{"compound": "a-InGaZnO4 (cooling rate 270 K/ps)", "system": "Zn atom (neighbours O at 1.88, 2.02, 2.04 and 2.13 Å; H at 1.70 Å; nearest metal Zn at 2.71 Å; 1.7 Å from the defect) at interstitial H (charge 0; as H on metal; nearest metals Zn at 1.7 Å, Zn at 1.7 Å, Zn at 2.6 Å, Zn at 2.7 Å and Zn at 3.0 Å)", "method": "LAK on r2SCAN geometries", "remark": "a learned potential made the glass; this form is never the stable one in HSE06", "s-projected atomic spin population (PAW sphere) [electrons]": -0.005, "np↑ − np↓ within the atomic PAW sphere [electrons]": -0.005, "d-orbital spin population in the atom's PAW sphere [electrons]": 0.076}